Computed values

With LDA, we obtain for rhombohedral SnSi4C3Ge2 (R3m) (at a pressure of 8 GPa) an average DOS within approximately ±0.2 eV of the Fermi level of 0.140 states/eV per atom.